Computed values

[HSE06] Ca₂Au₂Pb in P4/mbm, tetragonal, r2SCAN structure: mean Fermi velocity = 10.2 ×10⁵ m/s
[PW6B95-D3(BJ)//ωB97X-D3(BJ)] gas-phase oxidative addition CoCp(CO) + CH4 → CoH(CH3)Cp(CO) (remark: the same calculation in ωB97M-V missed its lab check on transition metals' reaction enthalpies; a species has a lower, rearranged form; a species is a high-lying singlet, not what would really form): reaction enthalpy at 298 K = 73.8 kJ/mol
[ωB97M-V//PBE0-D3(BJ)] gas-phase reaction Sn(dmap)2 → Sn(dmap) + dmap, dmap: 1-dimethylamino-2-propoxo (remark: not checked against measurements): bond dissociation enthalpy at 298 K = 399.4 kJ/mol, Gibbs energy of reaction at 298 K and 1 bar = 331 kJ/mol, Gibbs energy of reaction at 500 K and 1 bar = 283 kJ/mol, Gibbs energy of reaction at 700 K and 1 bar = 235 kJ/mol
[r2SCAN+rVV10] Cl-terminated Ge(001)-(2×1) except at the reaction site, reaction B2H6(g) → BH3* + BH3(g) (dissociative adsorption) at the two atoms of one dimer (bare Ge and bare Ge), 2.56 nm² cell (remark: the saddle covers only part of the step): zero-point correction to the activation barrier (from the adsorbed state) = -0.09 eV, zero-point correction to the transition-state energy (relative to the separated reactants) = -0.07 eV
[harmonic transition-state theory on RPBE//rev-vdW-DF2] surface reaction Al(acac)(CH₃)₂(ads) → Al(CH₃)₂(ads) + acac(ads) on RhAl(110) with Al/Rh termination, acac: acetylacetonate (remark: only an estimate, as no saddle converged; the reactant is unbound in this method, so this means little): log10 of the forward rate constant in s⁻¹ (200 °C) = 7.3, log10 of the forward rate constant in s⁻¹ (300 °C) = 8.8, log10 of the forward rate constant in s⁻¹ (400 °C) = 9.8
[ωB97M-V//ωB97X-D3(BJ)] the gas-phase dissociation Ru(allyl)Br(CO)2⁺ → Ru(allyl)(CO)2 + Br⁺ (remark: not checked against measurements): dissociation energy at 0 K = 6.16 eV
[ωB97M-V//ωB97X-D3(BJ)] gas-phase dissociative electron attachment e⁻ + AlMe(OSiMe3) → AlMe + OSiMe3⁻ (remark: not checked against measurements): thermochemical threshold energy at 0 K = 1.17 eV
[ωB97M-V//ωB97X-D3(BJ)] the gas-phase dissociative ionization e⁻ + WO2(OH)(OtBu) → WO2(OH) + OtBu⁺ (rearranged) + 2 e⁻ (remark: not checked against measurements): thermochemical threshold energy at 0 K = 10.62 eV
[PBE0-D3(BJ)//ωB97X-D3(BJ)] gas-phase dissociative electron attachment e⁻ + HfCl4(NMe3) → HfCl3(NMe3)⁻ + Cl (remark: not checked against measurements): thermochemical threshold energy at 0 K = 4.59 eV
[r2SCAN+rVV10] HfO₂ in the antipolar Pbca structure, dual-substituted on the cation sublattice with 12.5% Y and 12.5% Nb, stress-free, one quasi-random Hf24Y4Nb4O64 cell (remark: not checked against measurements): energy relative to the polar Pca21 phase = -14.7 meV per formula unit
[r2SCAN+rVV10] single Mn atom on freestanding monolayer 1H-MoSe₂ with one Mo and three adjacent Se atoms removed from the upper face, where it lands from above: Bader charge of Mn = 0.78 e, Hirshfeld moment of Mn = 3.78 μB, net spin moment = 5 μB, shortest Mn-Se distance = 2.35 Å, shortest Mn-Mo distance = 2.82 Å
[rev-vdW-DF2//r2SCAN+rVV10] clean TiN (100) facet, reaction RuCp2 → Ru(C5H5)* + C5H5* (RuCp2 = bis(cyclopentadienyl)ruthenium), 1.16 nm² cell (remark: r2SCAN+rVV10 missed its lab check on barriers; a structure isn't fully relaxed): activation barrier (from the adsorbed state) = 2.20 eV, transition-state energy (relative to the separated reactants) = 1.59 eV
[HSE06//r2SCAN+rVV10] fluorinated monoclinic ZrO2(001), with 7.5 bridging F per nm², after adsorbing 1.9 HF per nm², 1.07 nm² cell: shift of the vacuum level from the unmodified surface (against the potential deep in the slab) = 0.27 eV
[PBEsol ΔSCF on r2SCAN+rVV10 geometries] (0001)-oriented β-Si₃N₄ with surface concentrations of 6.0 × 10¹⁴ NH₂/cm² and 6.0 × 10¹⁴ NH/cm², C atom (in C6H19HfN4; bonded to 3 H and C; one of 2 alike) of the adsorbed product of the step N-Hf(NEtMe)3* + N2H4 → N-Hf(NEtMe)2(NHNH2)* + HNEtMe (earlier: Hf(NEtMe)4 binds at N-H and loses NEtMe as HNEtMe), coverage 0.67 per nm² (remark: its lab check passed, but had no case like this; the product may have lower forms): core-level C 1s binding energy (from the vacuum level of the adsorbate-free surface, calibrated to one measured line) = 288.61 eV
[PBEsol (partly with r2SCAN force constants) + T-matrix and Boltzmann transport] carbon (C) in Fd3̄m, cubic, oxygen interstitial, neutral, 1e20 defects/cm³ (remark: the same calculation in r2SCAN missed its lab check; from a small supercell, whose images affect the defect strongly): reduction of the lattice thermal conductivity at 300 K = 57 %, added thermal resistivity at 300 K = 0.57 m K/kW
[B3LYP-D4/C-PCM] the first intermediate in the aqueous cleavage of the Si-Si bond of Si(SiH3)2(OH)-SiH3 (a cluster model of silicon) by HF, 4 further explicit waters, etchant at 1 mol/L, associative path; at this point: adduct: Si-Si distance (bond to the leaving group) = 2.352 Å, Si-F distance (new bond) = 1.856 Å, angle between the new bond and the bond to the leaving group = 86 degrees